When t-phase Hf0.5Zr0.5O2 (space group P42/nmc) with 3.12 cation% Y and 3.12 cation% P (relaxed lattice parameters and positions (zero stress), one Hf15Zr15YPO64 SQS, no configurational averaging) is calculated with r²SCAN+rVV10, the effective coordination number of Y is 7.8, the average first-shell bond length of Y is 2.307 Å, the effective coordination number of Hf is 6.5, the average first-shell bond length of Hf is 2.133 Å, the effective coordination number of Zr is 6.6 and the average first-shell bond length of Zr is 2.144 Å.
When vacancy-compensated Y-doped HfO2 in the antipolar Pbca structure, 6.25% Y on cation sites, 1.56% V_O on O sites (Hf30Y2O63 SQS supercell, one configuration, matched to the polar phase's (001) plane at +1% biaxial strain, own lowest-energy orientation) is calculated with r²SCAN+rVV10, the effective coordination number of Y is 6.9, the average first-shell bond length of Y is 2.291 Å, the effective coordination number of Hf is 6.7, the average first-shell bond length of Hf is 2.133 Å, the effective coordination number of O is 3.4 and the average first-shell bond length of O is 2.138 Å.